Calculated properties

We ran r2SCAN meta-GGA on MgCu2SnTe4 [Amm2] and found that its D(E) averaged from about 0.2 eV below to about 0.2 eV above EF is 0.241 states/eV per atom.